* F on O's site in amorphous InGaZnO4, at an O site originally bonded to Ga at 1.81 Å, Zn at 2.00 Å, In at 2.10 Å: HSE06 (relaxed in HSE06) (remark: a learned potential made the glass; not checked against measurements; one site in one model; includes a lasting rearrangement of the glass) (+/-) transition level below the conduction band -0.77 eV
* one N atom replacing one O atom in amorphous In-Ga-Zn oxide (In:Ga:Zn atomic ratio 3:2:1), O site with bonds of 1.89 Å to Ga, 1.94 Å to Zn, and 2.18 and 2.49 Å to In before substitution: HSE06 (relaxed in HSE06) (remark: a learned potential made the glass; not checked against measurements, and a related check on crystals missed; one site in one model) (+/0) donor level below the conduction band 1.00 eV, (0/-) acceptor level below the conduction band 0.99 eV, (+/-) transition level above the valence band 1.60 eV, (+/0) donor level above the valence band 1.60 eV, (0/-) acceptor level above the valence band 1.60 eV
* self-trapped-hole peroxide state (q = +2) in a-In-Ga-Zn-O with In:Ga:Zn = 5:1:3, on atoms within a few Å of an O site at the top of the valence band, originally bonded to Zn at 1.98 Å, Ga at 1.99 Å, Zn at 2.16 Å, In at 2.16 Å: DD-PBE0 (remark: a learned potential made the glass; not checked against measurements, and a related check on crystals missed; one site in one model) (2+/0) transition level below the conduction band 1.52 eV, (2+/0) transition level above the valence band 1.28 eV
* Cl on O's site in amorphous In-Ga-Zn oxide (In:Ga:Zn = 2:2:1), at an O site originally bonded to Ga at 1.83 Å, Ga at 1.87 Å, In at 2.19 Å: DFT-HSE06 (remark: a learned potential made the glass; not checked against measurements; one site in one model) (+/-) transition level below the conduction band -0.27 eV
* H at an interstitial site in amorphous Ga-Zn oxide (Ga:Zn = 1:2 at. ratio), independent structural model 2 with 156 atoms: DFT-r2SCAN (remark: a learned potential made the glass; not checked against measurements; the RPA puts such levels lower in energy) charge transition level ε(+1/-1) below the CBM using the lowest-energy site of each charge state (-1 state restricted to the hydride) -1.01 eV, CTL (+1/-1) depth from the CBM, most stable site at each charge -0.86 eV
* amorphous indium gallium oxide (In:Ga = 2:1) with self-trapped holes forming a peroxide defect of charge +2, located within a few Å of an O atom contributing to the VBM, whose bonds were originally 1.94 Å to Ga and 2.14 and 2.14 Å to In: DFT-HSE06 (remark: a learned potential made the glass; not checked against measurements, and a related check on crystals missed; one site in one model) (2+/0) transition level below the conduction band 1.23 eV, (2+/0) transition level above the valence band 1.21 eV
* copper ad-atom on a free-standing single sheet of hexagonal BN: r2SCAN+rVV10 + SOC (remark: the conduction band edge is a weakly bound state; such values missed their lab check) (+/0) donor level below the conduction band 4.50 eV, (0/-) acceptor level below the conduction band 1.12 eV
* O<sub>2</sub> molecule at an interstitial site in amorphous InGaZnO with an In:Ga:Zn ratio of 1:1:2, void-adjacent site whose q = 0 configuration is triplet O<sub>2</sub> with neither O metal-bound: DFT-r2SCAN (remark: a learned potential made the glass; not checked against measurements, and a related check on crystals missed; one site in one model) (0/2-) transition level below the conduction band 0.16 eV, (0/-) acceptor level below the conduction band 0.12 eV, (-/2-) double acceptor level below the conduction band 0.20 eV
* O-site N in amorphous In-Ga mixed oxide ([In]:[Ga] = 1:1), in place of an O atom that had two Ga neighbors at 1.84 and 1.85 Å and one In neighbor at 2.18 Å: DD-PBE0 (remark: a learned potential made the glass; not checked against measurements, and a related check on crystals missed; a single hole may be bound too weakly; one site in one model) (+/0) donor level below the conduction band 1.98 eV, (0/-) acceptor level below the conduction band 1.43 eV, (+/0) donor level above the valence band 1.50 eV, (0/-) acceptor level above the valence band 2.05 eV
* interstitial H in amorphous In-Ga-Zn oxide (In:Ga:Zn = 4:2:3), mean over sites: DFT-HSE06 (remark: a learned potential made the glass; not checked against measurements; the RPA puts such levels lower in energy; some of its traps are shallow in r2SCAN, and may ionise in a larger cell) (+/-) transition level below the conduction band -0.78 eV, position of the +1/-1 charge-state transition below the conduction band bottom, once each charge state has taken any downhill hop -0.80 eV
* N on O's site in amorphous In-Zn oxide (In:Zn = 1:3), at an O site originally bonded to Zn at 1.98 Å, Zn at 2.03 Å, Zn at 2.04 Å, In at 2.06 Å: DFT-HSE06 (remark: a learned potential made the glass; not checked against measurements, and a related check on crystals missed; the RPA puts such levels lower in energy; one site in one model) (+/-) transition level below the conduction band 0.53 eV
* one Cl atom replacing one O atom in amorphous In-Ga-Zn oxide (In:Ga:Zn atomic ratio 1:2:1), site: O, original first shell: 3 Zn at 1.93/1.94/2.01 Å + 1 Ga at 2.02 Å: DFT-HSE06 (remark: a learned potential made the glass; not checked against measurements; one site in one model) (+/-) transition level below the conduction band -1.16 eV